DFT results

compound, symmetry, case, experimental value, theory, remark, result
ZrGa, "Cmcm, no. 63", -, -, PBEsol, -, density of states N(E) averaged over approximately EF ± 0.2 eV 0.608 states/eV per atom; Fermi velocity averaged over the Fermi surface 4.083 10⁵ m/s
Ti3Sb, Pm-3n, -, -, LDA, -, density of states N(E) averaged over approximately EF ± 0.2 eV 1.702 states/eV per atom
HfTi2Ga4, "Immm, no. 71", under 8 GPa, -, vdW-DF, -, density of states N(E) averaged over approximately EF ± 0.2 eV 0.444 states/eV per atom
Zr6GeSi, P-6m2, -, -, r2SCAN, -, density of states N(E) averaged over approximately EF ± 0.2 eV 0.673 states/eV per atom
L10 TiRh, -, biaxially strained by -1% in the (001) plane, -, AM05, -, density of states N(E) averaged over approximately EF ± 0.2 eV 1.213 states/eV per atom; Fermi velocity averaged over the Fermi surface 3.646 10⁵ m/s
WCu2Zn, P4/mmm, -, -, PBEsol+SOC, -, density of states N(E) averaged over approximately EF ± 0.2 eV 0.341 states/eV per atom
Ta3ZnN, "Cmcm, no. 63", -, -, r2SCAN+SOC, -, density of states N(E) averaged over approximately EF ± 0.2 eV 0.324 states/eV per atom
ordered Sn0.4Ge0.3Si0.3, "Imm2, no. 44", biaxially strained by -4.5% in the (001) plane, -, r2SCAN, -, density of states N(E) averaged over approximately EF ± 0.2 eV 0.088 states/eV per atom; ΔE vs. the undeformed cell 41.56 meV/atom; half-trace of the in-plane stress tensor (compression negative) -5.662 GPa
In2B2P3Sb, "R3m, no. 160", -, -, v2-sregTM, -, density of states N(E) averaged over approximately EF ± 0.2 eV 0.029 states/eV per atom
CdSnBi2, "Fm-3m, no. 225", under 3 GPa, -, MS-PBEl, -, density of states N(E) averaged over approximately EF ± 0.2 eV 0.551 states/eV per atom; Fermi velocity averaged over the Fermi surface 9.151 10⁵ m/s
MnGaGe, "P4/nmm, no. 129", "biaxially strained by +2% in the (001) plane, cell otherwise fixed", "unstrained MnGaGe (Cu2Sb type, P4/nmm): ordered moment = 1.66 μB (for Mn, M(I) site)", PBEsol, -, density of states N(E) averaged over approximately EF ± 0.2 eV 0.705 states/eV per atom; spin polarisation near the Fermi level -53.98 %; largest single-site spin moment (m_max) 1.734 μB; half-trace of the in-plane stress tensor (compression negative) 5.555 GPa
Sr2Cu3O5, Cmmm, +2% biaxial strain in the (010) plane, -, PBEsol, -, density of states N(E) averaged over approximately EF ± 0.2 eV 0.321 states/eV per atom; ΔE vs. the undeformed cell 5.034 meV/atom; half-trace of the in-plane stress tensor (compression negative) 3.073 GPa
InAuAs2, C2/m, -1.6% biaxial strain in the (001) plane, -, WC, -, density of states N(E) averaged over approximately EF ± 0.2 eV 0.249 states/eV per atom; Fermi velocity averaged over the Fermi surface 8.785 10⁵ m/s
SnMoS4, Cm, on the lattice of SnMoSe4, -, HSE06, -, density of states N(E) averaged over approximately EF ± 0.2 eV 0.188 states/eV per atom
Zr4C3P, "R-3m, no. 166", -, -, WC, -, density of states N(E) averaged over approximately EF ± 0.2 eV 0.174 states/eV per atom
Sr2Pd3CuBi4, "P-4m2, no. 115", -, -, LDA (VWN), -, density of states N(E) averaged over approximately EF ± 0.2 eV 0.451 states/eV per atom
Sb2InSn, P4/mmm, -, -, PBEsol+D3(BJ)-ATM+SOC, "doubtful: the k-mesh, or the interpolation on it, may be too coarse", density of states N(E) averaged over approximately EF ± 0.2 eV 0.500 states/eV per atom; Fermi velocity averaged over the Fermi surface 8.297 10⁵ m/s
Mn2InN, "P63/mmc, no. 194", -, -, LDA, not the ground state, density of states N(E) averaged over approximately EF ± 0.2 eV 0.947 states/eV per atom; spin polarisation near the Fermi level -31.18 %; largest single-site spin moment (m_max) 1.209 μB
Au5Al3, "P4/mmm, no. 123", -, -, r2SCAN+SOC, -, density of states N(E) averaged over approximately EF ± 0.2 eV 0.220 states/eV per atom
Au3Ni4In2, "C2/m, no. 12", biaxially strained by +1% in the (001) plane, -, r2SCAN, -, density of states N(E) averaged over approximately EF ± 0.2 eV 0.539 states/eV per atom; ΔE vs. the undeformed cell 2.142 meV/atom; half-trace of the in-plane stress tensor (compression negative) 2.212 GPa
Ti3SnN, "Cmcm, no. 63", -, -, r2SCAN, -, density of states N(E) averaged over approximately EF ± 0.2 eV 0.591 states/eV per atom; G_VRH 69.24 GPa; Hill-averaged Young's modulus 179.6 GPa; VRH Poisson's ratio 0.297; longitudinal sound velocity vl (polycrystalline) 6.250 km/s; shear sound speed (polycrystalline) 3.359 km/s
Ti3Co4Ag, "R-3m, no. 166", -, -, rMS-RPBEl, -, density of states N(E) averaged over approximately EF ± 0.2 eV 0.797 states/eV per atom
IrCoRhAl4, Amm2, +2% biaxial strain in the (001) plane, -, HSE06, -, density of states N(E) averaged over approximately EF ± 0.2 eV 0.300 states/eV per atom; ΔE vs. the undeformed cell 12.02 meV/atom; half-trace of the in-plane stress tensor (compression negative) 6.417 GPa
WIrO4, Cmmm, "+1% biaxial strain in the (100) plane, other dimensions held", -, LAK, -, density of states N(E) averaged over approximately EF ± 0.2 eV 0.234 states/eV per atom